* Ga-site Cu with added H close to the a-SiO2/a-InGaZnO4 interface, at a depth of 2.8 Å in amorphous InGaZnO4 from interface 1: HSE06 (remark: one site in one model; one charge is only metastable; the glass itself may hold the carrier; not checked against measurements) thermodynamic transition level ε(0/-1) relative to the valence band maximum of amorphous InGaZnO4 2.93 eV